Calculations on the Si⁰–Si²⁺–O diffusion pathway for boron in the +1 charge state at the interface between (001) silicon and SiO2 (model A, entry 47: Si–Si = 2.36 Å, Si–O–Si = 147°) with r2SCAN (CP2K, on a learned potential's structure, mesh: 2) yield a defect formation energy relative to the atom in c-Si and an equally charged host of 2.22 eV.
Calculations on Ga migration in the +1 charge state along the O-Si⁴⁺-O path at the Si(110)/SiO2 interface (model E, around site 18, Si-O-Si angles 146° and 124°) with HSE06 (VASP, on relaxed structures) yield a defect formation energy relative to the atom in c-Si and an equally charged host of 2.33 eV.
With DFT-HSE06, we obtain for P hopping along Si⁴⁺-O-Si⁴⁺ in amorphous SiO2, model F (across 38: Si-O-Si 141°) with charge +1 a defect formation energy relative to the atom in c-Si and an equally charged host of -0.16 eV.